## amorphous GaZnO_x (Ga/Zn = 1/1), O atom (neighbours Ga at 1.88 Å (which has 4 O), Ga at 1.89 Å (4 O), Zn at 1.92 Å (4 O)), defect-free, melt-quenched sample 6, broadened by 1 eV, energy scale aligned to the experimental peak of ZnO
LAK with a full core hole on r²SCAN geometries results
remark: not checked against measurements; a learned potential made the glass
O K-edge absorption intensity at the top of peak 1 of 3 (as a cross section): 1.15 Mb
O K-edge XAS peak cross-section (peak 2 of 3): 0.97 Mb
oxygen K-edge X-ray absorption cross section at peak 3 of 3: 0.59 Mb